Ag2AuV3S6 (P-62m) / r2SCAN meta-GGA / K0 76 GPa
Rb2K3NaI6 (C2/m) / r²SCAN+rVV10 / volume 43 Å^3/atom
Rb3Bi2ScSe6 (C2/m) / r²SCAN+rVV10 / 4p-projected electron count per Se site in the occupied bands 4.9 / Se 4p-band center vs. VBM (occupied states) -1.70 eV
Pr2Co2I (P63/mmc) / r²SCAN+rVV10 / average interband ε₂ between 800 and 2500 nm 18
TiVSe4 (P2/m) / r²SCAN+rVV10 (remark: metallic, and in good metals electrons carry most of the heat) / B/G 1.61 / longitudinal sound velocity vL 3.59 km/s / shear sound velocity 2.09 km/s / average sound velocity 2.32 km/s / TD 249 K / glass limit of κ_lat 0.56 W/(m·K)
Mg14MnCrO16 (Pmmm) / r²SCAN+U / modulus of rigidity 118 GPa / Young's modulus 286 GPa / ν 0.21 / ρ 3.83 g/cm^3 / K 165 GPa / elastic anisotropy index Aᵁ 0.28
Rb2AmP4O12 (I-4) / r2SCAN meta-GGA / conduction-band effective mass 0.50 m0
Y3Cu4Ge4 (Immm) / r2SCAN meta-GGA / formation enthalpy -0.7 eV/atom
Ti2NbIr (P42/mmc) / r2SCAN meta-GGA / volume-normalised absorption cross-section of a small spherical particle in water over 400–700 nm 13 μm²/μm³ / volume-normalised absorption cross-section of a small spherical particle in water over 700–1350 nm 3.3 μm²/μm³
Cs2TlAlAs2 (Ibam) / r²SCAN+rVV10 / formation enthalpy -0.5 eV/atom
SrMg3SnN4 (I41/a) / r2SCAN meta-GGA / formation enthalpy -0.8 eV/atom
Ta4N5 (I4/m) / r2SCAN meta-GGA / resistivity–mean free path product along the worst axis 37.9 ×10⁻¹⁶ Ω m²
CaGa2SnO6 (R3) / r2SCAN meta-GGA / Bader partial charge averaged over Ca sites 1.60 e / Bader partial charge averaged over Ga sites 1.98 e / Bader partial charge averaged over Sn sites 2.53 e / Bader partial charge averaged over O sites -1.35 e
Pd2Cu3Zn (C2/m) / r2SCAN meta-GGA / unscreened plasma energy of the conduction electrons 6.03 eV / minimum principal-axis bare plasma energy ħω_p,min 5.35 eV / −ε′/ε″ (633 nm) 0.73 / solar absorptance αs (opaque) 29 % / T_vis of a 10 nm film 32 % / bandwidth of hyperbolic dispersion 0.00 eV
Ba2UMoO6 (Fm-3m) / r²SCAN+U / NN Mo–O separation 2.12 Å / NN U–O separation 2.14 Å / NN Ba–O separation 3.01 Å
Cs2V3O8 (P4bm) / r²SCAN+U / Curie point 0.85 K / mean-field transition temperature TMF 1.6 K / Curie–Weiss temperature 1.6 K / total magnon bandwidth W_mag 1.6 meV / spin-wave stiffness coefficient 2.3 meV Å² / exchange stiffness 0.00 pJ/m
Y3RhPd2In2Sn (Amm2) / r2SCAN meta-GGA / elastic constant C44 37.5 GPa / elastic constant C55 43.5 GPa / elastic constant C66 46.6 GPa
Co2Pd2AsP (P4mm) / r2SCAN meta-GGA / elastic constant C11 259 GPa / elastic constant C12 137 GPa / elastic constant C13 128 GPa / elastic constant C33 332 GPa / elastic constant C44 50.8 GPa / elastic constant C66 72.4 GPa
CaNiGe2O6 (C2/c) / r²SCAN+U / hydrostatic pressure coefficient of the energy gap 7.3 meV/GPa / calculated bandgap volume deformation potential αV -0.81 eV / calculated rate of change of the minimum vertical gap with the natural logarithm of volume -0.77 eV / d ln M/d ln V 0.01 / K 111 GPa
NaCuThTe3 (Cmcm) / r²SCAN+rVV10 / 3d-projected electron count per Cu site in the occupied bands 9.8 / Cu 3d-band center vs. VBM (occupied states) -1.97 eV / 6d-projected electron count per Th site in the occupied bands 2.5 / 5f-projected electron count per Th site in the occupied bands 0.6 / Th 5f-band center vs. VBM (occupied states) -1.20 eV / 5s-projected electron count per Te site in the occupied bands 1.7
Ag7Ga2Al2 (Imm2) / r2SCAN meta-GGA / ε2^inter(0.5 eV) 120 / ε2^inter(0.75 eV) 55 / ε2^inter(1 eV) 30 / ε2^inter(1.25 eV) 23 / ε2^inter(1.5 eV) 15 / ε2^inter(2 eV) 17
SrFeF4 (C2/c) / HSE06 hybrid DFT / calculated band gap 3.8 eV
ordered Mg2In2.5Al0.5 (P4/mmm) / r2SCAN meta-GGA / plasma energy 8.46 eV / vF,rms 12.9 ×10⁵ m/s / ρ·λ 9.37 ×10⁻¹⁶ Ω m² / plasma frequency along the direction where it is lowest 7.37 eV / maximum Drude plasma frequency 8.95 eV / ρ × λ (best axis) 8.57 ×10⁻¹⁶ Ω m²
Ag2Al2SnS6 (C2/m) / r2SCAN meta-GGA / electron effective mass along the b axis 0.41 m0 / electron effective mass at 20° from [10−1] 0.50 m0 / electron effective mass at 10° from [101] 0.89 m0
WNCl3 (tungsten nitride trichloride) (P-1) / r²SCAN+rVV10 / in-plane electron effective mass 5.7 m0 / electron DOS effective mass 11 m0 / conduction band effective density of states Nc at 300 K 8.9e+20 cm⁻³ / energy distance from the lowest conduction band to the next 0.01 eV / hole mass 2.6 m0 / effective hole mass in the layer plane 1.8 m0
DyZnIn (P63/mmc) / r2SCAN meta-GGA / mean Dy Bader volume 18.7 Å³ / mean Zn Bader volume 20.4 Å³ / mean In Bader volume 28.0 Å³
FrCoPO4 (Pna21) / r²SCAN+U / volume 18 Å^3/atom
C7H12N2O2 (P-1) / r²SCAN + spin-orbit coupling / r²SCAN energy gap with spin-orbit interaction 4.92 eV
La3AmZr4O14 (R-3m) / r2SCAN meta-GGA / magnetic moment 0.3 μB per atom
Ba2InO3I (P4/nmm) / r²SCAN+rVV10 / mean Ba Bader volume 24.4 Å³ / mean In Bader volume 12.6 Å³ / mean O Bader volume 15.2 Å³ / mean I Bader volume 45.2 Å³
ErGa (Cmcm) / r2SCAN meta-GGA (remark: metallic, and in good metals electrons carry most of the heat) / B/G 1.50 / longitudinal sound velocity vL 4.10 km/s / shear sound velocity 2.43 km/s / average sound velocity 2.70 km/s / TD 283 K / glass limit of κ_lat 0.62 W/(m·K)
LiPbNpO5 (C2/c), 237Np Mössbauer spectrum / r2SCAN meta-GGA / Np isomer shift relative to NpAl2 -82 mm/s / neptunium nuclear quadrupole coupling e²Qq 120.71 mm/s / main component Vzz of the EFG tensor at Np 61.7 ×10²¹ V/m² / ηQ(Np) 0.98